r2SCAN+rVV10 predicts that the reaction In-O + H2 → In-H + H-O of one molecule with one In-O bond in In<sub>2</sub>O<sub>3</sub> (amorphous) (at one representative 2.11 Å In–O bond, attacked In coordinated by 5 O, leaving O by 4 In at 99°, 117° and 126° to that bond) (remark: this method missed its lab check on reaction energies; a learned potential made the glass; other bonds change too; the search is unsure in glasses with a metal; reducing the cations instead may be far more favourable) has a free energy of reaction (each gas at 1 bar, 25 °C) of 1.95 eV, a free energy of reaction (each gas at 1 bar, 400 °C) of 2.45 eV and a free energy of reaction (each gas at 1 bar, 900 °C) of 3.12 eV.
r2SCAN+rVV10 gives the reaction Si-O + HCl → Si-Cl + H-O of one molecule with one Si-O bond in La<sub>2</sub>Si<sub>2</sub>O<sub>7</sub> (amorphous) (one site chosen for a low-lying TS, bond length 1.61 Å, attacked Si neighbors: 4 O, leaving O neighbors: 1 Si + 2 La, angles to the bond: 99°, 109°) (remark: this method missed its lab check on reaction energies; a learned potential made the glass; other bonds change too; the search is unsure in glasses with a metal; the molecule falls apart with no barrier; the attacked bond doesn't fully break; includes a lasting rearrangement of the glass) a free energy of reaction (each gas at 1 bar, 25 °C) of 0.66 eV, a free energy of reaction (each gas at 1 bar, 400 °C) of 1.26 eV and a free energy of reaction (each gas at 1 bar, 900 °C) of 2.04 eV.